Simulation summary

When NaSb (space group P21/c) is calculated with GGA-PBE, the separation of the closest pair of atoms is 2.893 angstrom.

When a N dopant on a Se site (N(Se)) in HfSe2 (space group P-3m1) (doped with 25% nitrogen and biaxially strained by -0.5% in the (0001) plane) is calculated with GGA-PBEsol (remark: doubtful), the net spin magnetization integrated over the cell is 0.359 Bohr magnetons and the maximum local spin moment is 0.096 Bohr magnetons.

When a F dopant on an O site (F(O)) (3-fold site) in O4SiSn (space group Cmmm) (1-in-16 replacement) is calculated with GGA-PBE, the cell length a is 6.517 angstrom, the cell parameter along the b axis is 6.550 angstrom, the lattice parameter c is 2.967 angstrom, the average distance from the dopant site to its nearest neighbor is 1.767 angstrom and the relative change in mean atomic volume is 3.278 %.

We ran GGA-PBEsol on the MoP2Ti(010) surface (space group Imm2) (film 9.8 angstroms in thickness) and found that its electron work function is 4.66 eV.

We ran WC on δ′-NNb (space group P63/mmc) and found that its density of states within about 0.2 eV of the Fermi energy is 0.315 states/eV per atom and its average vF is 4.098 10⁵ m/s.

We ran BLYP on Cd2SnO4 (space group Fd-3m) and found that its E_f is -1.27 eV/atom.

We ran GGA-PBE on the (11-20) surface of TaTiSi2 (space group R-3m) (7.1 Å film) and found that its density of states within about 0.2 eV of the Fermi energy is 0.740 states/eV per atom.

When HfN6Nb2TaTi2 (space group Pmm2) is calculated with GGA-PBE, the E_f is -1.31 eV/atom.